Calculated properties

Formula; Symmetry; Case; Theory; Remark; Result
IrRh2In4; R-3m; -; SCAN+rVV10; doubtful: it includes the strain energy of another functional's geometry; formation energy per atom -0.33 eV atom⁻¹
trigonal KNaPH; P3m1; (11-20) slab, 9.9 Å film; MACE-MPA-0 (machine-learned potential); -; γ_surf 0.39 J/m2
cubic PdPt3In4; Im-3m; -; r2SCAN meta-GGA; -; V/N 17.6 Å^3/atom
hexagonal NaGeP; P63mc; -; HSE06 hybrid DFT; -; computed Eg 1.17 eV
hexagonal Fe6SiGe2; P-62m; -; HSE06 hybrid DFT; doubtful: it includes the strain energy of another functional's geometry; formation energy per atom 0.03 eV atom⁻¹
trigonal Pt2ZnGe2; P-3m1; (10-10) slab, 11.2 Å film; r2SCAN meta-GGA; -; "mean nearest-neighbour distance 2.487 Å; geometric slab thickness excluding atomic radii 9.943 Å; shortest interatomic distance d_min 2.392 Å"
CaPdAuGa2; -; (100) film, about 8 Å thick (on the ordered crystal's own axes), with Cd for the outermost Au; WC; -; work function 3.94 eV
tetragonal YScCu2; P4/mmm; (1 1 0) slab, 4.7 Å film; DFT (PBEsol); doubtful; average DOS within approximately ±0.2 eV of the Fermi level 1.145 states/eV per atom
tetragonal BaSc2Pt2; I4/mmm; neutral antisite Sc on the Pt sublattice, 25-atom cell, from the pure elements; SG4; doubtful: it includes the strain energy of another functional's geometry; E_form 3.36 eV
tetragonal Zr2Ti2VN5; I4mm; neutral antisite vanadium on the Zr sublattice (site 1 of 2), 50-atom cell, from the pure elements; r2SCAN meta-GGA; -; E_form -0.16 eV
In4P3As; R3m; (11-20) surface, 4.2 Å film; r2SCAN meta-GGA; -; ionization potential 5.54 eV
tetragonal Cu2InAlTe4; I-42m; Ag substitutional on Cu, 25% Ag; DD-r²SCANH; doubtful: differences from other cells or methods may come from unequal k-meshes, smearings or other settings; "computed largest energy gap near the Fermi level 1.128 eV; computed energy gap between occupied and unoccupied states 1.128 eV"
trigonal La2PbI2; P-3m1; neutral antisite Pb on the La sublattice, 35-atom cell; r²SCAN+D3(BJ); -; "average outward displacement of the defect's nearest neighbors 0.167 Å; maximum host-atom displacement 0.247 Å"
tetragonal YMn2Ge2; I4/mmm; neutral vacancy on the Ge sublattice, 25-atom cell, from the pure elements; DFT (PBEsol); -; E_form 3.32 eV
Hf3Ti2N5; I4/mmm; (001) surface, 11.0 Å film; r²SCAN+SOC; -; γ_surf 1.32 J/m2
rock-salt tantalum(IV) carbide; Fm-3m; Y substitutional on Ta, 1 in 16; r²SCAN+SOC; -; average DOS within approximately ±0.4 eV of the Fermi level 0.310 states/eV per atom